Computed values

## oxygen chemisorbed on a one-atom-thick iridium overlayer on platinum on the (0001) face of ruthenium
the mean of r2SCAN and BEEF-vdW results
ΔE_ads(O, θ = 1/4 ML): -1.89 eV
ΔE for exchanging the top two layers in the presence of oxygen: 0.057 eV/atom

## oxygen on a monolayer of Pd on Rh on Ir(111)
HSE06 (our DFT code, cutoff ev: 520, free layers: 3, k points: 16, layers: 7, vacuum ang: 18) results
ΔE_ads(O, θ = 1/4 ML): -0.78 eV
Δφ(θ = 1/4 ML): 0.96 eV

## oxygen on Al(111) at -2% strain
the mean of r2SCAN and BEEF-vdW results
ΔE_ads(O, θ = 1/4 ML): -4.39 eV
differential Ead of O (θ from 1/4 to 1/2 ML): -4.59 eV
ν⊥(O) at 1/4 ML: 403 cm^-1
ΔE for exchanging the top two layers in the presence of oxygen: 0.00 eV/atom

## oxygen adlayer on a Sc(0001) slab strained by -2%
PET-MAD (a learned potential) results
ΔE_ads(O, θ = 1/4 ML): -7.54 eV
differential Ead of O (θ from 1/4 to 1/2 ML): -7.17 eV
differential O adsorption energy from 1/2 to 1 ML: -7.17 eV
ν⊥(O) at 1/4 ML: 408 cm^-1

## oxygen on a monolayer of Re on Cu on Re(0001)
r2SCAN (VASP) results
ΔE_ads(O, θ = 1/4 ML): -3.77 eV
ν⊥(O) at 1/4 ML: 540 cm^-1

## oxygen on a monolayer of Pd on Ru(0001)
BEEF-vdW (Quantum ESPRESSO, free layers: 2, k points: 12, layers: 4) results
ΔE_ads(O, θ = 1/4 ML): -0.58 eV
ν⊥(O) at 1/4 ML: 445 cm^-1

## atomic oxygen on an Ir monolayer on Os/Ir(111) at a strain of +4%
r2SCAN (our DFT code, free layers: 2, k points: 12, layers: 4) results
ΔE_ads(O, θ = 1/4 ML): -1.87 eV
differential Ead of O (θ from 1/4 to 1/2 ML): -1.27 eV

## oxygen on Fe(110)
r2SCAN (VASP) results
ΔE_ads(O, θ = 1/4 ML): -3.61 eV
ν⊥(O) at 1/4 ML: 491 cm^-1

## atomic oxygen on the Tc monolayer supported on Ir/Mo(110) at a strain of -3%
RPA (VASP) results
ΔE_ads(O, θ = 1/4 ML): -4.82 eV

## oxygen adlayer on a Cu(111) slab strained by +5%
HSE06 (our DFT code, free layers: 2, k points: 12, layers: 4) results
ΔE_ads(O, θ = 1/4 ML): -1.37 eV
Δφ(θ = 1/4 ML): 1.18 eV

## O_ads on (111)-oriented Au
r2SCAN (VASP) results
ΔE_ads(O, θ = 1/4 ML): -0.07 eV
Δφ(θ = 1/4 ML): 0.46 eV

## oxygen adsorbed on an Al bilayer on Ag(111) at a strain of -2.8%
the mean of r2SCAN and BEEF-vdW results
ΔE_ads(O, θ = 1/4 ML): -4.66 eV
ΔE for exchanging the top two layers in the presence of oxygen: 0.00 eV/atom

## oxygen adlayer on a Ni(111) slab strained by +3%
BEEF-vdW (VASP, free layers: 2, k points: 12, layers: 4) results
ΔE_ads(O, θ = 1/4 ML): -2.29 eV
differential Ead of O (θ from 1/4 to 1/2 ML): -1.46 eV
differential O adsorption energy from 1/2 to 1 ML: -0.06 eV

## oxygen on Tc(0001) at -3% strain
r2SCAN (our DFT code, four layers) results
ΔE_ads(O, θ = 1/4 ML): -3.57 eV

## oxygen adsorbed on a Pd bilayer on Pt(111) at a strain of +2.2%
BEEF-vdW (VASP) results
ΔE_ads(O, θ = 1/4 ML): -1.15 eV
differential Ead of O (θ from 1/4 to 1/2 ML): -0.71 eV
differential O adsorption energy from 1/2 to 1 ML: 0.25 eV

## O/Rh/Rh/Os(0001)
RPA (GPAW, free layers: 2, layers: 4) results
ΔE_ads(O, θ = 1/4 ML): -1.94 eV
differential Ead of O (θ from 1/4 to 1/2 ML): -1.56 eV